## Pd8LaBaB2 (P6/mmm)
DFT (r2SCAN) results
field gradient Vzz (Ba): 11.9 ×10²¹ V/m²
field gradient's asymmetry (Ba): 0.00
quadrupole coupling size (Ba): 67.7 MHz
highest NQR line (Ba): 33.8 MHz
field gradient Vzz (La): 21.6 ×10²¹ V/m²
field gradient's asymmetry (La): 0.00

## GaIn5Zn (C2/c)
DFT (r2SCAN) results
field gradient Vzz (Zn): 3.03 ×10²¹ V/m²
field gradient's asymmetry (Zn): 0.72
quadrupole coupling size (Zn): 8.94 MHz
highest NQR line (Zn): 2.48 MHz
field gradient Vzz (Ga): -5.47 ×10²¹ V/m²
field gradient's asymmetry (Ga): 0.28

## ScPd8Te2 (Immm)
DFT (r2SCAN) results
field gradient Vzz (Sc): -0.71 ×10²¹ V/m²
field gradient's asymmetry (Sc): 0.73
quadrupole coupling size (Sc): 3.79 MHz
highest NQR line (Sc): 0.766 MHz
field gradient Vzz (Te): -1.95 ×10²¹ V/m²
field gradient's asymmetry (Te): 0.64

## hafnium disulfide (HfS2) (P63/mmc)
r2SCAN+rVV10 results
field gradient Vzz (Hf): -1.22 ×10²¹ V/m²
field gradient's asymmetry (Hf): 0.00
quadrupole coupling size (Hf): 99.5 MHz
highest NQR line (Hf): 21.3 MHz
field gradient Vzz (S): -0.39 ×10²¹ V/m²
field gradient's asymmetry (S): 0.00

## Hf3Mn4P4 (Immm)
DFT (r2SCAN) results
field gradient Vzz (Mn): -0.87 ×10²¹ V/m²
field gradient's asymmetry (Mn): 0.57
quadrupole coupling size (Mn): 6.94 MHz
highest NQR line (Mn): 1.97 MHz

## Ni7SnAs2 (I4/mmm)
DFT (r2SCAN) results
field gradient Vzz (Sn): -3.16 ×10²¹ V/m²
field gradient's asymmetry (Sn): 0.00
field gradient Vzz (As): 2.31 ×10²¹ V/m²
field gradient's asymmetry (As): 0.00
quadrupole coupling size (As): 17.4 MHz
highest NQR line (As): 8.69 MHz

## FrZnSbTe3 (Cmcm)
r2SCAN+rVV10 results
field gradient Vzz (Fr): 13.6 ×10²¹ V/m²
field gradient's asymmetry (Fr): 0.21
field gradient Vzz (Zn): -2.40 ×10²¹ V/m²
field gradient's asymmetry (Zn): 0.26
quadrupole coupling size (Zn): 7.08 MHz
highest NQR line (Zn): 2.10 MHz

## IrZnSr2O6 (I4/m)
DFT (r2SCAN) results
field gradient Vzz (Sr): -4.42 ×10²¹ V/m²
field gradient's asymmetry (Sr): 0.00
quadrupole coupling size (Sr): 32.6 MHz
highest NQR line (Sr): 5.43 MHz
field gradient Vzz (Zn): 1.60 ×10²¹ V/m²
field gradient's asymmetry (Zn): 0.00

## ZnHgAg2F6 (P21/c)
DFT (r2SCAN) results
field gradient Vzz (Ag): -3.42 ×10²¹ V/m²
field gradient's asymmetry (Ag): 0.73
field gradient Vzz (Zn): -0.45 ×10²¹ V/m²
field gradient's asymmetry (Zn): 0.65
quadrupole coupling size (Zn): 1.34 MHz
highest NQR line (Zn): 0.375 MHz

## RhCdF5 (C2/c)
DFT (r2SCAN) results
field gradient Vzz (Cd): -6.74 ×10²¹ V/m²
field gradient's asymmetry (Cd): 0.23
field gradient Vzz (Rh): -8.86 ×10²¹ V/m²
field gradient's asymmetry (Rh): 0.79

## Sn2(SO4)F2·H2O (P21/c)
r2SCAN+rVV10 results
field gradient Vzz (S): 1.60 ×10²¹ V/m²
field gradient's asymmetry (S): 0.92
quadrupole coupling size (S): 2.68 MHz
highest NQR line (S): 1.52 MHz

## HfYB4 (P6/mmm)
DFT (r2SCAN) results
field gradient Vzz (B): 0.21 ×10²¹ V/m²
field gradient's asymmetry (B): 0.00
quadrupole coupling size (B): 0.210 MHz
highest NQR line (B): 0.105 MHz

## Sn6Au2AgPt (P21/c)
DFT (r2SCAN) results
field gradient Vzz (Ag): 2.99 ×10²¹ V/m²
field gradient's asymmetry (Ag): 0.81

## CoS2O6F2 (P-3)
r2SCAN+U+rVV10 results
field gradient Vzz (Co): 9.55 ×10²¹ V/m²
field gradient's asymmetry (Co): 0.00
quadrupole coupling size (Co): 97.0 MHz
highest NQR line (Co): 20.8 MHz
field gradient Vzz (S): 7.99 ×10²¹ V/m²
field gradient's asymmetry (S): 0.00

## NH4(HF)3F (R3c)
r2SCAN+rVV10 results
field gradient Vzz (N): 0.049 ×10²¹ V/m²
field gradient's asymmetry (N): 0.00
quadrupole coupling size (N): 0.024 MHz
highest NQR line (N): 0.018 MHz

## Pd8In2P (Immm)
DFT (r2SCAN) results
field gradient Vzz (In): -6.03 ×10²¹ V/m²
field gradient's asymmetry (In): 0.05
quadrupole coupling size (In): 113 MHz
highest NQR line (In): 18.8 MHz
field gradient Vzz (P): 6.11 ×10²¹ V/m²
field gradient's asymmetry (P): 0.46